DFT results

SevenNet-l3i5 (machine-learned potential) gives In5GeS4 (space group I4/m) an energy of formation of -0.36 eV per atom.
DFT (PBEsol) gives Sc$_{2}$GeTe$_{4}$ (space group No. 12) a calculated smallest direct gap of 0.567 eV.
hybrid DFT (HSE06) gives davemaoite (CaSiO$_{3}$) (space group No. 221) (-1.5% biaxial strain in the (001) plane) a calculated band gap of 6.04 eV.
r2SCAN+D3(BJ) gives ordered Hf$_{0.5}$Zr$_{0.5}$Se$_{1.75}$Te$_{0.25}$ (space group No. 8) (-1% uniaxial strain along [001]) a longest distance from Zr to its first shell of neighbours of 2.895 Å and a mean transverse strain of 0.173 %.